Calculated properties

Q: What does DFT-PBEsol give for wurtzite Al0.67Sc0.33N with As on 2.08% of the anion sites (stress-free, one quasi-random Al32Sc16N47As cell, uniform polarization reversal through the layered hexagonal structure) (remark: the same calculation in r2SCAN+rVV10 missed its lab check; real films switch at far lower fields)?
A: The intrinsic E_c from the steepest slope of the path (forward) is 11.5 MV/cm and the intrinsic coercive field for backward switching, from the steepest slope of the energy path is 10.9 MV/cm.

Q: What does DFT-PBEsol give for the band of the Mo-O stretch of O bonded to three Hf and Mo (mixed with the symmetric Mo-F stretch of F bonded to Hf and Mo; one mode per cell) at the reacting site after the step O-H* + MoF6 → O-MoF5* + HF on hydroxyl-terminated monoclinic HfO2(-111) with 2.3 terminal and 2.3 bridged OH per nm² (1.3 nm² surface cell) (remark: not checked against measurements; other bonds also changed, which the equation doesn't show; the product may have lower forms)?
A: The infrared intensity per cell for polarization perpendicular to the surface is 120 km/mol.

Task: estimate the r2SCAN with semicore states result for an O atom (bonded to 1 In and 2 Ga at 1.88 to 2.21 Å) in amorphous In-Ga-Zn oxide (In:Ga:Zn = 2:3:1) (defect-free, quenched sample 3) (remark: such values missed their lab check; a learned potential made the glass).
Answer: ¹⁷O QCC (C_Q) 3.82 MHz

Q: What does HSE06 on r2SCAN geometries give for a Ga atom (bonded to 5 O; to 4 O without the defect; 3.70 Å from the defect) at an O vacancy (charge 0; the missing O was bonded to 3 Ga; nearest metals Ga at 1.5 Å, Ga at 1.6 Å, Ga at 2.6 Å, Ga at 3.5 Å and Zn at 3.5 Å) in amorphous In-Ga-Zn oxide (In:Ga:Zn = 1:4:1) (remark: such values missed their lab check; a learned potential made the glass)?
A: The C_Q (e²qQ/h) of ⁷¹Ga is -33.2 MHz.

Q: What does r2SCAN molecular dynamics give for a lattice N atom given an initial recoil energy in gallium(III) nitride (P63mc) (WZ, PKA coordinated by 4 Ga, 192 atoms, 0 K, [-1 0.57 0.43 0.55] recoil, 33° to a PKA→bonded neighbor vector, impact parameter b = 1.1 Å for Ga 1.6 Å downrange, single run, E_PKA = 17.2 eV)?
A: The final N_vac(Ga) is 0.00, the final N_vac(N) is 1, the residual misplaced atom count (interstitial, shifted or anti-site) is 2, the N_repl (same-species replacements) is 0.00 and the distance between the initial and final positions of the primary knock-on atom (PKA) is 4.1 Å.

Task: estimate the rev-vdW-DF2 result for an ordered monolayer of the carboxylic acid C19H38O2 (R-COOH → RCOO* + H*, R = octadecyl, H* on a surface anion) on bare wurtzite ZnO(10-10) (grafting density 4.47 molecules/nm², 3 per simulation cell) (remark: this kind of calculation missed its lab check; such tilts were far too large).
Answer: average chain tilt angle with respect to the surface normal 37.7 deg

Q: What does DFT-r2SCAN give for a Ga atom (bonded to 4 O; 3.65 Å from the defect) at an O vacancy (charge +2; the missing O was bonded to 2 Ga and 1 Zn; nearest metals Ga at 1.9 Å, Zn at 2.3 Å, Ga at 2.6 Å, Zn at 3.2 Å and Zn at 3.2 Å) in amorphous indium gallium zinc oxide with an atomic ratio of In:Ga:Zn = 1:2:1 (remark: not checked against measurements; a learned potential made the glass; without the cell's charged background, about 0.2 eV higher per unit of positive charge; with the core hole its sign may differ)?
A: The initial-state gallium 1s core-electron binding energy minus its mean value in the film without defects is 0.05 eV and the Ga 1s binding energy shift in the initial-state approximation, relative to the same atom without the defect is 0.28 eV.

Q: What does DFT-r2SCAN give for AlAs (F-43m) with 6.25% of the Al atoms replaced by Be (1.4×10²¹ cm⁻³) (periodic dopants in charge state q = 0, undoped lattice parameters from r2SCAN) (remark: not checked against measurements)?
A: The SOC-induced change in E_VBM − E_F (undoped host, rigid-band approximation, same hole concentration) is 0.087 eV.